First-principles data

formula & symmetry & theory & result \\
\hline
CoCuBi & F-43m, #216 & LDA+SOC & density of states within about 0.2 eV of the Fermi level 1.062 states/eV per atom; largest spin moment on one atom 0.937 μB; largest orbital moment on one atom, in size 0.166 μB \\
In3AlSb4 & R-3m & r²SCAN & density of states within about 0.2 eV of the Fermi level 0.570 states/eV per atom \\
MgZnSnAl₂ & I4mm, #107 & r²SCAN & density of states within about 0.2 eV of the Fermi level 0.328 states/eV per atom \\
PdTiNi₂Ge₂ & P-6m2, #187 & rVV10 & density of states within about 0.2 eV of the Fermi level 0.792 states/eV per atom \\